Computed values

Q: What does r2SCAN+rVV10 give for ZrTiPd$_{2}$Si$_{2}$ (R3m) (under biaxial strain of +0.8% in the (11$\bar{2}$0) plane)?
A: The average volume per atom is 17.8 Å³/atom.

Task: estimate the OFR2 result for Ge$_{2}$Ga$_{2}$S$_{5}$ (P$\bar{3}$m1) (remark: doubtful: it includes the strain energy of another functional's geometry).
Answer: heat of formation -0.44 eV per atom

Task: estimate the PBEsol result for SrRh$_{6}$Sn$_{3}$As (P$\bar{6}$m2) ([11$\bar{2}$0], [1$\bar{1}$00] shear strain component = +2.25%).
Answer: DOS within ~0.4 eV of E$_{F}$ 0.443 states/eV per atom, E$_{strain}$ 1.703 meV per atom and shear stress τ 1.397 GPa

Q: What does rMS-RPBEl give for HfPdRuGa (F-43m)?
A: The heat of formation is -0.68 eV per atom.

Task: estimate the HSE06 result for Ni$_{2}$PbGa$_{2}$ (P6$_{3}$/mmc) (at the lattice parameters of Pt$_{2}$PbGa$_{2}$).
Answer: calculated band gap E$_{g}$ 0.00 eV

Q: What does PET-OMAD-S (machine-learned potential) give for hexagonal close-packed ruthenium ([1$\bar{1}$00], [0001] shear strain component = +3.38%)?
A: The E$_{strain}$ is 8.367 meV per atom and the shear stress τ is 5.878 GPa.

Task: estimate the SCAN+rVV10 result for RbNa$_{2}$P (Pmmn).
Answer: average volume per atom 29.4 Å³/atom

Task: estimate the r²SCAN result for copper iron sulfide (P$\bar{4}$m2) (remark: doubtful).
Answer: heat of formation -0.23 eV per atom
In the lab, CuFeS2 (tetragonal, I-42d) shows a formation enthalpy of -190.4 kJ/mol (298 K).

Q: What does PBEsol+SOC give for W$_{2}$PtAl$_{3}$ (R$\bar{3}$m)?
A: The DOS within ~0.2 eV of E$_{F}$ is 0.532 states/eV per atom.

Q: What does vdW-DF give for Au$_{7}$Al (I4/mmm)?
A: The DOS within ~0.2 eV of E$_{F}$ is 0.273 states/eV per atom.

Task: estimate the PET-OMAD-S (machine-learned potential) result for CdZrCu$_{4}$ (F$\bar{4}$3m).
Answer: bulk elastic modulus 129 GPa

Task: estimate the LDA result for MoWIr6Ge8 (R3) (at 4 GPa).
Answer: DOS within ~0.4 eV of E$_{F}$ 0.490 states/eV per atom

Task: estimate the WC result for CsCl-type MnPd (ε$_{biax}$ = -3% in the (111) plane, all other strains zero) (remark: not the ground state).
Answer: DOS within ~0.2 eV of E$_{F}$ 0.618 states/eV per atom, spin polarization near the Fermi level -57.86 %, maximum atom-resolved spin moment 3.694 Bohr magnetons, E$_{strain}$ 34.52 meV per atom and average in-plane normal stress (+ tensile, − compressive) -13.26 GPa
Experiment gives unstrained MnPd (P4/mmm) an ordered moment of 4.4 μB (for Mn, neutron diffraction).

Q: What does r²SCAN give for CuAgGa$_{4}$As$_{2}$Te$_{4}$ (C222) (at 8 GPa)?
A: The average volume per atom is 24.0 Å³/atom.

Task: estimate the HSE06 result for NbRu$_{5}$NiAl$_{5}$ (I$\bar{4}$m2).
Answer: elastic constant C$_{33}$ 396.6 GPa, elastic constant C$_{44}$ 119.0 GPa, VRH Poisson's ratio 0.263, isotropic aggregate V$_{P}$ 6.916 km s⁻¹, polycrystalline shear wave velocity 3.924 km s⁻¹ and elastic-constant Debye temperature T$_{D}$ 547.6 K

Task: estimate the r²SCAN result for Ca$_{4}$PbSeI$_{2}$ (P2/m).
Answer: calculated band gap E$_{g}$ 0.19 eV

Q: What does r2SCAN+D3(BJ) give for Ti$_{2}$Pt$_{3}$S$_{3}$Se$_{7}$ (P3m1) ([11$\bar{2}$0], [1$\bar{1}$00] shear strain component = +1.8%)?
A: The DOS within ~0.4 eV of E$_{F}$ is 0.221 states/eV per atom, the E$_{strain}$ is 1.115 meV per atom and the shear stress τ is 0.955 GPa.

Task: estimate the r²SCAN result for MgV$_{2}$O$_{5}$ (Cmcm) ([001], [100] shear strain component = +2.25%).
Answer: net magnetization 0.25 μB/atom

Task: estimate the r2SCAN+D3(BJ) result for theta-Al$_{2}$Cu (under biaxial strain of +1.2% in the (100) plane).
Answer: DOS within ~0.2 eV of E$_{F}$ 0.318 states/eV per atom, E$_{strain}$ 2.593 meV per atom and average in-plane normal stress (+ tensile, − compressive) 2.441 GPa

Q: What does HSE03+SOC give for Rb2S4SeTe (P1, no. 1) (uniaxial strain ∥ [001]: -1.2%)?
A: The calculated band gap E$_{g}$ is 1.83 eV.

Task: estimate the r²SCAN result for HfVCSi (R3m).
Answer: calculated band gap E$_{g}$ 0.00 eV

Task: estimate the PBEsol result for Hf$_{5}$TaSiC$_{3}$ (P3m1).
Answer: optical reflectance for 589 nm light 54.70 %, 589 nm refractive index 3.202 and 193 nm refractive index 1.583

Q: What does HISS give for W$_{4}$S$_{2}$Te$_{3}$Se$_{3}$ (Pm)?
A: The calculated band gap E$_{g}$ is 1.25 eV.

Q: What does r²SCAN give for Pd$_{8}$Pb$_{2}$Bi (C2/m)?
A: The average volume per atom is 17.6 Å³/atom.

Task: estimate the PBEsol result for TiNbC (P$\bar{3}$m1) (P$\bar{3}$m1 ordering, 12% unlike pairs).
Answer: calculated band gap E$_{g}$ 0.00 eV

Task: estimate the r2SCAN+rVV10 result for MnSrCl4 (P2/m) (cell parameters taken from CaMnCl4).
Answer: mean NN distance 2.581 Å and mean Sr-site bond distance (CN = 6) 2.815 Å

Q: What does PBEsol give for Sr$_{4}$Hf$_{3}$O$_{10}$ (I4/mmm) (at 5 GPa)?
A: The directionally averaged hole effective mass (harmonic mean) is 1.306 mₑ.

Q: What does AM05 give for Co$_{2}$Pd$_{2}$Cu (I4mm)?
A: The net magnetization is 0.75 μB/atom.

Q: What does r²SCAN give for Ba$_{2}$LuWO$_{6}$ (P4/mmm) (-2% [100] uniaxial strain)?
A: The cell parameter along the c axis is 8.310 Å, the density is 8.352 g/cm3, the mean NN distance is 2.180 Å, the d$_{min}$(Ba–first shell) is 2.867 Å, the maximum distance from Ba to its first-shell neighbors is 3.026 Å and the ⟨ε$_{⊥}$⟩ is 0.445 %.

Task: estimate the HSE06 result for NiS$_{2}$O$_{7}$ (P$\bar{1}$).
Answer: calculated band gap E$_{g}$ 5.59 eV

Q: What does r²SCAN give for BeHg2ZnTe4 (R3m)?
A: The heat of formation is -0.29 eV per atom.

Task: estimate the HLE17 result for MgCdCoAs2O8 (P1) (+1.6% biaxial strain in the (001) plane).
Answer: net magnetization 0.23 μB/atom